1. hafnium oxide (HfO$_2$) (space group Pca2$_1$), H–La defect pair ($\mathrm{H_{i}}$–$\mathrm{La_{Hf}}$), charge -1, spin 1/2, about C1 symmetry, nucleus: Hf with 7 O at 2.00 to 2.29 Å and 1 H at 2.21 Å, 2.21 Å from the atom with the most spin: r²SCAN on HSE06 geometries (remark: this charge is never the stable one; the electron may be partly the host's own; the isotropic part lacks core polarization) ¹⁷⁷Hf Fermi contact hyperfine interaction 5.75 MHz, ¹⁷⁷Hf anisotropic hyperfine parameter b (A∥ = a + 2b) 6.24 MHz